the gas-phase reaction AuMe(py) → AuMe + pyridine, py: pyridine by PBE0-D3(BJ) → Au-N internuclear distance to the outgoing ligand in the undissociated reactant 2.114 Å, total Wiberg-Mayer bond order to the leaving ligand 0.28, inverse compliance constant of the breaking bond 146 N/m, Σq_Bader over the atoms of the leaving ligand, reactant state 0.15 e, electronic dissociation energy to unrelaxed fragments 139 kJ/mol
gas-phase reaction AuMe3(py) → AuMe3 + pyridine, py: pyridine by PBE0-D3(BJ) → Au-N internuclear distance to the outgoing ligand in the undissociated reactant 2.153 Å, total Wiberg-Mayer bond order to the leaving ligand 0.24, inverse compliance constant of the breaking bond 129 N/m, Σq_Bader over the atoms of the leaving ligand, reactant state 0.18 e, electronic dissociation energy to unrelaxed fragments 141 kJ/mol